Computed values

1. α-cristobalite SiO₂(101) slab with 4.9 single Si–OH groups per square nanometer of surface, reaction O-H* + Al2Me6 → O-Al2Me5* + CH4 (first ligand exchange), 1.63 nm² surface cell: rev-vdW-DF2//r2SCAN+rVV10 (remark: r2SCAN+rVV10 missed its lab check on barriers) activation energy from the adsorbed state 0.53 eV, transition state energy ETS referenced to the non-interacting reactants -0.05 eV, reverse barrier from the adsorbed products 2.42 eV, overall ΔE‡ including the desorption step (greatest rise from any state to any that follows it) 0.53 eV